First-principles data

[PBEsol] Rh (metallic rhodium) (Fm-3m, cubic), randomly distributed substitutional Br on Rh sites, 2.9 per 100 lattice sites: shortest Br–Br distance = 3.05 Å, minimum interatomic distance r_min for Br-Rh pairs = 2.47 Å, shortest Rh–Rh distance = 2.59 Å